- clean W(110), reaction Ru(tmm)(CO)3 → C7H5O3Ru* + H* (by C-H scission; Ru(tmm)(CO)3 = tricarbonyl(trimethylenemethane)ruthenium), 1.13 nm² supercell: RPBE//r²SCAN+rVV10 (remark: r2SCAN+rVV10 missed its lab check on barriers; the adsorbed molecule has a nearly broken bond) activation barrier (from the adsorbed state) 0.36 eV
- Y<sub>2</sub>Si<sub>2</sub>O<sub>7</sub> glass, reaction Y-O + H2O → Y-OH + H-O of one molecule with one Y-O bond, attack at the Y of one YO7 unit, on a typical 2.37 Å bond whose leaving O is linked to 1 Si and 2 Y at 87° and 129° to it: r²SCAN+rVV10 (remark: barely checked against measurements; a learned potential made the glass; other bonds change too; probably about 0.2 eV too low, to judge by coupled cluster on molecules; the search is unsure in glasses with a metal; next to no barrier is left with zero-point energy; the attacked bond doesn't fully break) activation barrier (from the molecule's lowest state beside the bond) 0.06 eV
- clean Cu<sub>2</sub>O(111) surface, ligand transfer O* + Hacac → O-H* + acac*, which hands acac to a top Cu atom (originally bonded to 1 O), 1.24 nm² surface cell: r²SCAN+rVV10 (remark: not checked against measurements) activation barrier (from the adsorbed state) 0.06 eV, transition-state energy (relative to the separated reactants) -1.41 eV, reverse barrier 0.00 eV
- clean Mo(110), reaction AlEt3 → C6H14Al* + H* (by C-H scission; AlEt3 = triethylaluminium), 1.12 nm² supercell: RPBE//r²SCAN+rVV10 (remark: r2SCAN+rVV10 missed its lab check on barriers; a lower path may exist) activation barrier (from the adsorbed state) 0.51 eV, transition-state energy (relative to the separated reactants) 0.05 eV
- otherwise H-covered AlN(0001), reaction NH2* + H* → NH3(g) (recombinative desorption) at two neighbouring top atoms (Al-NH2 and Al-H), H on three top atoms in four, 1.00 nm² cell: HSE06-D3(BJ)//r²SCAN+rVV10 (remark: r2SCAN+rVV10 missed its lab check on barriers; the path was followed in a higher electronic state; the surface rearranged as it relaxed) activation barrier 2.62 eV, reverse barrier (from the adsorbed products) 0.75 eV, overall barrier (largest rise from any state to a later one, desorption included) 4.27 eV
- a-SiO<sub>2</sub> surface, OH coverage 4.1 nm⁻², etch step (*O)2SiF(OH) + HF(g) + H2O(g) → (*O)SiF2(OH) + *OH + H2O(g) (HF breaking the Si-O back bond, with H2O as the proton's relay), initial Si site coordination: 1 F at 1.59 Å + 3 O at 1.59/1.61/1.63 Å, A<sub>cell</sub> = 1.45 nm²: ωB97M-V//r²SCAN+rVV10 (remark: r2SCAN+rVV10 missed its lab check on barriers; one patch of a glass that a learned potential made; one site of one small amorphous model; the reference surface relaxed to a lower form; the surface is metastable, as it has a lower form) activation barrier (from an intermediate) 0.35 eV, transition-state energy (relative to the separated reactants) -0.82 eV, reverse barrier (from an intermediate) 0.30 eV
- amorphous Al2O3 with 7.2 OH per nm², reaction CH3S* + H2 → MeSH + H* at a full inhibitor layer of methanethiol (bound by MeSH + OH* → CH3S* + H2O; 4.5 per nm²), 1.11 nm² cell: r²SCAN+rVV10 (remark: this method missed its lab check on layers' densities and losses; one patch of a glass that a learned potential made; the slab has a lower form) activation barrier (from the adsorbed state) 1.56 eV, transition-state energy (relative to the separated reactants) 1.47 eV, reaction energy (from the separated reactants to the adsorbed products) 0.63 eV, reaction energy (from the separated reactants to the separated products) 1.27 eV, desorption energy of the gaseous product 0.64 eV
- dimerized Si(100)-(2×1) with one terminal Si-H bond per dimer atom, etch step (*O)2(*SiH)SiF + HF(g) + H2O(g) → (*O)(*SiH)SiF2 + *OH + H2O(g) (HF breaking the Si-O back bond, with H2O as the proton's relay; O inserted in two of its back bonds), 1.18 nm² surface cell: HSE06-D3(BJ)//r²SCAN+rVV10 (remark: r2SCAN+rVV10 missed its lab check on barriers) activation barrier (from the adsorbed state) 0.82 eV, transition-state energy (relative to the separated reactants) 0.02 eV, reverse barrier (from the adsorbed products) 0.74 eV
- amorphous Si2N2O with 1.7 NH2, 3.4 OH and 3.4 NH per nm², reaction N-H* + PCl3 → N-PCl2* + HCl, 1.18 nm² cell: r²SCAN+rVV10 (remark: this method missed its lab check on barriers; its edge-sharing tetrahedra may be unusually reactive; one patch of a glass that a learned potential made; the saddle covers only part of the step; the slab has a lower form) activation barrier (from the adsorbed state) 0.92 eV, transition-state energy (relative to the separated reactants) 0.38 eV
- clean Si(001)-(2×1) under −1.5% biaxial strain, reaction As (adatom) + Si (top layer) → As (top layer) + Si (adatom) (an adatom's exchange into the top layer), 2.29 nm² surface cell: rev-vdW-DF2//r²SCAN+rVV10 (remark: not checked against measurements) activation barrier 0.88 eV, reverse barrier 0.90 eV
- H/Ge(111) at a coverage of one H on every top-layer Ge atom, etch step (*Ge)3GeH + HF(g) + HF(g) → (*Ge)3GeF + HF(g) + H2(g) (HF replacing H, with a second HF as the proton's relay), 1.25 nm² surface cell: HSE06-D3(BJ)//r²SCAN+rVV10 (remark: r2SCAN+rVV10 missed its lab check on barriers) activation barrier (from the adsorbed state) 1.41 eV, transition-state energy (relative to the separated reactants) 0.93 eV, reverse barrier (from the adsorbed products) 1.63 eV
- otherwise clean Si<sub>0.5</sub>Ge<sub>0.5</sub>(001)-(2×1) strained to the Si lattice constant (−2.0%), reaction H* + H* → H2(g) (recombinative desorption) at neighbouring atoms of two dimers in one row (Si-H and Ge-H), 2.36 nm² surface cell: HSE06-D3(BJ)//r²SCAN+rVV10 (remark: r2SCAN+rVV10 missed its lab check on barriers; a higher saddle may lie on the way; its electronic state is in doubt; one random arrangement of the alloy) activation barrier 2.51 eV, reverse barrier (from the adsorbed products) 1.00 eV